At the r2SCAN+rVV10 with HSE06 band edges level, a P substitutional on Si in AgAlSiSe$_4$ in #82 (in the growth limit that most favours this defect) shows a formation energy E$_f$ of the defect with charge +1 for a Fermi level at the top of the valence band of -0.27 eV, a formation energy E$_f$ of the defect with charge 0 for a Fermi level at the top of the valence band of 1.29 eV and a formation energy E$_f$ of the defect with charge -1 for a Fermi level at the top of the valence band of 3.15 eV.

According to r²SCAN, the (0001) surface plane of D019 MoIr$_3$ (MoIr$_3$ termination above MoIr$_3$) has a tensile surface stress τ averaged over in-plane directions of 4.9 N/m.

According to r2SCAN+rVV10, the (131) surface plane of La$_6$PS$_5$ in #12 (La$_6$PS$_5$ termination above La$_6$PS$_5$) has a tensile surface stress τ averaged over in-plane directions of 1.2 N/m.

According to HSE, the (010) surface of MgB7 in Imma (ending in B over B and 3 B, from the bulk band edges) has an electron affinity (EA) of 2.91 eV.

At the r²SCAN level, the (101) surface plane of DyOs$_2$Si$_2$ in #139 (half a plane of Dy termination above Os) shows a specific surface energy of 2.63 J m⁻².

At the r2SCAN+rVV10 with HSE06 band edges level, an In substitutional on Sn in SnGeS$_3$ in #14 shows a trap level E$_t$ − E$_v$ (0/+) of 0.76 eV, a trap depth E$_c$ − E$_t$ (0/+) of 1.40 eV, a trap level E$_t$ − E$_v$ (−/0) of 0.87 eV and a trap depth E$_c$ − E$_t$ (−/0) of 1.30 eV.

At the HSE level, diffusion of interstitial Co in rutile titanium dioxide (charge state +3) (remark: 1 of the search's elastic bands or relaxations gave no result, which could hide a lower path; The test that the top is a first-order saddle didn't settle; At the highest saddle the closed shell isn't the lowest electronic state; If the spin changes on the way, to 2 unpaired electrons, the barrier in r2SCAN could be as low as 1.09 eV; If the spin changes on the way, to 2 unpaired electrons, the barrier in HSE06 could be as low as 0.88 eV; If the spin changes on the way, to 4 unpaired electrons, the barrier in r2SCAN in the smaller cell could be as low as 1.37 eV) shows a migration energy barrier along the [0 0 1] direction of 2.13 eV.

At the r2SCAN+rVV10 with HSE06 band edges level, interstitial Te in BaMgTe2 in Pnma (remark: further charges may be stable) shows a number of unpaired electrons (q = 0) of 0.00, a number of unpaired electrons (q = -1) of 1 and a number of unpaired electrons (q = -2) of 0.00.

According to r2SCAN with HSE06 band edges, B on Sn's site in half-Heusler ScAuSn in F-43m (in the growth that favours it most) has a defect formation energy E^f for a mid-gap Fermi level of 3.41 eV.

According to r²SCAN, the (0001) surface plane of Nb$_4$VS$_8$ in #194 (4 S termination above 4 Nb) has a workfunction of 6.16 eV.

According to r2SCAN+rVV10, a self-trapped hole (STH) in C$_{17}$H$_{15}$N$_3$O$_4$S in #2 has a polaron self-trapping energy of 0.16 eV, an energy level above the valence band maximum of 0.41 eV and a lattice deformation energy of 0.25 eV.

At the r²SCAN level, the (010) surface plane of Ag$_2$RhF$_5$ in #63 (2 F termination above 2 Ag, from the bulk band edges) shows an ionisation energy of 6.98 eV.